Computed values

Q: What does PBEsol give for Ag$_{2}$BiSbS$_{4}$ (C2/m, no. 12)?
A: The mean distance between the antimony site and the 6 closest atoms is 2.766 Å.